Task: estimate the r2SCAN+rVV10 result for a neutral V_Al center (site 3 of 4) in tetragonal intermetallic NbRu₃Co₂Al₄ [P4mm] (vs. pure elements, 40 atoms/cell).
Answer: formation energy E_f 3.81 eV